Task: estimate the r²SCAN+rVV10//rev-vdW-DF2 result for the reaction Ti(CH3)2Cp2* → Ti(CH3)2(Cp)* + (Cp)* on Si-terminated C54-TiSi2(111) precovered with 8.8 Si per nm² (slab cell with a surface area of 1.82 nm²) (remark: the same calculation in rev-vdW-DF2 missed its lab check on clean surfaces' barriers; the search may have missed a lower arrangement of the layer).
Answer: apparent activation energy relative to the gas-phase reactant 0.57 eV

Task: estimate the harmonic transition-state theory on rev-vdW-DF2 result for the splitting of surface-bound N2H4 into 2 surface-bound NH2 fragments on molybdenum(110) with a pre-existing chlorine coverage of 5.3 atoms per nm² (slab cell with a surface area of 1.12 nm²) (remark: this method missed its lab check on clean surfaces' barriers; the layer rearranges into a higher form than its reference, and a lower one may exist).
Answer: log10 of the forward rate constant in s⁻¹ at 200 °C 11.1, log10 of the forward rate constant in s⁻¹ at 300 °C 11.5, log10 of the forward rate constant in s⁻¹ at 400 °C 11.8 and log10(k_rev/s⁻¹) at 300 °C, per site at unit coverages -8.9

Task: estimate the ωB97M-V/C-PCM//B3LYP-D4 result for the aqueous cleavage of the Hf-O bond of Hf(OH)3-OY(OH)2(H2O) (a cluster model of doped or mixed HfO2) by acid hydrolysis with H3O⁺ (3 further explicit waters, etchant at 1 mol/L, hydrolysis) (remark: this method missed its lab check; the change with temperature is unreliable; the metal has fewer neighbors than in many solids, so may react far more easily than its film; the metal may hold too few waters; ωB97M-V's barriers on metals are below measured ones; forms with a further bridge, which can be much lower, were left out).
Answer: log10 of the reaction rate per bond in 1/s from the Eyring equation at 80 °C with 1 M etchant 5.8 and log10 of the reaction rate per bond in 1/s from the Eyring equation at 160 °C with 1 M etchant 7.1

Q: What does r²SCAN with semicore states give for a Ga atom (bonded to 4 O at 1.82 to 1.87 Å) in a-InGaZnO (In:Ga:Zn = 2:3:1) (defect-free quenched configuration #8) (remark: such values missed their lab check; a learned potential made the glass)?
A: The ⁷¹Ga quadrupole coupling constant (C_Q) is 18.6 MHz.

Task: estimate the PBEsol on rescaled r²SCAN geometries result for a substrate-free layer, 0.7 nm thick, parallel to the (110) plane of Nb (space group Im-3m) (thickness: 3 atomic layers, top-side adsorbate: ordered F at 6.4 atoms/nm², temperature: 300 K, transport direction: [001]) (remark: not checked against measurements).
Answer: ballistic-limit G/W 12.2 G₀/nm, G_ballistic/A 1.36 ×10¹⁵ S/m², (G_bal/A)/(G_bal/A)_bulk 0.688, ratio of electrical conductivity to that of the bulk for a common constant relaxation time 0.600 and ballistic conductance ratio G/G_clean (same crystallographic direction) 0.745

Task: estimate the optB88-vdW//rev-vdW-DF2 result for the dissociation of adsorbed Al(CH3)F into adsorbed AlF and CH3 on the Al-terminated NiAl(100) surface (remark: this method puts whole depositions too far uphill).
Answer: reaction energy E_rxn, non-interacting separate adsorbates -0.34 eV

Q: What does ωB97M-V/SMD//B3LYP-D4 give for Si–Si bond oxidation in Si(SiH3)(OH)2-SiH3 (Si cluster model) by aqueous HO2⁻ (cluster-continuum, 1 added explicit waters, etchant at 1 M, stepwise oxidative path) (remark: this method missed its lab check; the change with temperature is unreliable; rough, as its top isn't a saddle; with so few waters the barrier may be far off)?
A: The maximum Gibbs energy rise from the reactants or any minimum to a later transition state at 80 °C is 23.4 kJ mol⁻¹ and the log10 of the reaction rate per bond in 1/s from the Eyring equation at 80 °C with 1 M etchant is 9.4.

Task: estimate the r²SCAN result for an O atom (bonded to 3 In and 1 Zn; to 4 In without the defect; 3.76 Å from the defect) at interstitial H (charge -1; as a hydroxyl; nearest metals Zn at 2.4 Å, In at 2.6 Å, In at 2.6 Å, In at 2.7 Å and In at 2.9 Å) in amorphous In-Zn oxide (In:Zn = 5:1) (remark: such values missed their lab check; a learned potential made the glass; metals trap two of the electrons, and in HSE06 such forms are almost never as stable as charge +1; includes a lasting rearrangement of the glass).
Answer: NQCC C_Q for ¹⁷O -3.62 MHz and quadrupolar asymmetry parameter ηQ 0.71

Task: estimate the ωB97M-V/C-PCM//B3LYP-D4 result for Sn–N bond cleavage in Sn(OH)3-NHSn(OH)3 (a cluster model of an oxidized tin nitride surface) by H3PO4 in aqueous solution (plus 3 explicit H2O, etchant conc. 1 M, route beginning with attachment of the incoming group to the metal) (remark: this method missed its lab check; rough, as its top isn't a saddle; the metal has fewer neighbors than in many solids, so may react far more easily than its film; the metal may hold too few waters; ωB97M-V's barriers on metals are below measured ones; forms with a further bridge, which can be much lower, were left out).
Answer: maximum Gibbs energy rise from the reactants or any minimum to a later transition state at 25 °C 69.2 kJ mol⁻¹ and log10 of the reaction rate per bond in 1/s from the Eyring equation at 25 °C with 1 M etchant 0.7

Q: What does harmonic transition-state theory on r²SCAN+rVV10//rev-vdW-DF2 give for the reaction Rh(CH2CHCHCH2)(Cp)* → Rh(Cp)* + CH2CHCHCH2* on Rh(111) precovered with 1.9 (Cp) per nm² (1.57 nm² cell) (remark: the same calculation in rev-vdW-DF2 missed its lab check on clean surfaces' barriers; an adsorbate's ring lies on the surface, and has nearly left its metal; an adsorbed state may be short-lived; the barrier may be too high, as the path starts above the reactants' lowest state; DFT didn't follow the whole path; the slab's lower magnetic state isn't used; may be too fast, as any rise to the separated fragments isn't counted)?
A: The log10 of the forward rate constant in s⁻¹ at 200 °C is -0.3, the log10 of the forward rate constant in s⁻¹ at 300 °C is 1.9 and the log10 of the forward rate constant in s⁻¹ at 400 °C is 3.5.

Task: estimate the r²SCAN+rVV10 result for the band of the N-H stretch of weakly hydrogen-bonded NH bonded to two Si (3 modes per cell) at the reacting site before the step N-H* + HfBr4 → N-HfBr3* + HBr on β-Si3N4(0001) with 6.0 NH2 and 6.0 NH per nm² (1.5 nm² cell) (remark: not checked against measurements).
Answer: infrared band strength per cell for out-of-plane polarisation 33 km/mol

Q: What does r²SCAN ΔSCF on r²SCAN+rVV10 geometries give for a C atom (in C4H12N2Si; bonded to 3 H and N; C-N 1.50 Å) of reacted SiH(NMe2)3 (split into C4H12N2Si (on Ga and O), H (on Ga) and C2H6N (on Ga)) on clean β-Ga2O3(010) surface (coverage 0.73 × 10¹⁴ cm⁻²) (remark: its lab check passed, but had no case like this; the surface is metastable, as it has a lower form; other products may be lower)?
A: The binding energy Eb of the carbon 1s level with respect to the vacuum level of the surface without adsorbates (calibrated to one measured line) is 291.83 eV.